Simulation summary

Within HSE06 hybrid DFT, Ta<sub>3</sub>GaC<sub>2</sub> (P6<sub>3</sub>/mmc) is found to have a mean atomic volume of 13 Å3/atom.

Within GGA-PBEsol, YPt<sub>2</sub>Zn<sub>3</sub> (Cmmm) is found to have a mean atomic volume of 17 Å3/atom.

Within DFT-LDA, Hf2ZnN (C2/m) is found to have a mean atomic volume of 15 Å3/atom.

ordered Mg<sub>0.5</sub>Cd<sub>0.5</sub>O (I-42d) was studied in PET-OMAD-S (machine-learned potential), where its mean atomic volume equals 14 Å3/atom.